We ran G0W0+BSE on Na2SiSeO6 (R3) (+1.5% biaxial strain in the (11-20) plane) and found that its ground-state direct-exciton binding energy is 1.535 eV, its EX (lowest bright state) is 5.139 eV and its RI at 589 nm (incl. excitons) is 1.804. When ordered Mo0.5W0.5Si2 (Cmmm) is calculated with r2SCAN+SOC, the ΔHf is -0.4 eV atom⁻¹. When wurtzite HgSe is calculated with r²SCAN, the theoretical density is 7.845 g/cm3, the average nearest-neighbor distance is 2.676 Å, the lattice parameter along the a axis is 4.372 Å, the lattice constant c is 7.151 Å and the average nearest-neighbor distance around Hg (CN = 4) is 2.679 Å. Experimentally, HgSe (F-43m) has a density of 8.245 g/cm³ (298 K). When Sc3C2 (P-3m1) (at 10 GPa) is calculated with PBEsol (remark: without LO-TO splitting), the highest phonon wavenumber at q = 0 (without LO–TO splitting) is 574 cm^-1. We ran PBEsol on Be2Zn3S4Se (I-4m2) and found that its total (electronic + ionic) dielectric constant is 9. We ran HSE03 on ordered BaZr0.5Ti0.5N2 (P4mm) and found that its theoretical lowest direct band-gap energy E_dir is 1.720 eV. When ScInSSe (R3m) is calculated with PBEsol, the ΔHf is -1.2 eV atom⁻¹. We ran LDA on Al4InP3Se3 (Pmm2) (using the Al4GaP3Se3 cell parameters) and found that its theoretical lowest direct band-gap energy E_dir is 1.118 eV. When Fr2In2I3Br (Pm) is calculated with PBEsol, the ΔHf is -1.1 eV atom⁻¹. When Nb4Mo3Pt (Pmmm) is calculated with HSE06, the mean atomic volume is 16 Å³ per atom. When TiCo2Al2 (I4/mmm) (under 4 GPa) is calculated with EAM (force field) (remark: without LO-TO splitting), the highest phonon wavenumber at q = 0 (without LO–TO splitting) is 320 cm^-1. When AgCuGa2O4 (P-6m2) is calculated with MACE-MPA-0 (machine-learned potential), the lowest zone-centre optic mode frequency (negative when imaginary) is 47.19 cm^-1. When HfSn2GeO8 (Immm) is calculated with r²SCAN, the CBM effective mass is 0.29 m_e. When Ag2ZnPbSe4 (I-42m) (under 3 GPa) is calculated with r2SCAN+D3(BJ), the density of states N(E) averaged over approximately EF ± 0.2 eV is 0.194 states/eV per atom. We ran DD-r2SCANH on BaSnO3 (R-3) and found that its theoretical bandgap is 5.7 eV. In the lab, BaSnO3 (perovskite, Pm-3m) shows a band gap of 3.1 eV. We ran PET-OMAD-S (machine-learned potential) on InGa2SbAs2 (Cm) and found that its bulk elastic modulus is 54 GPa.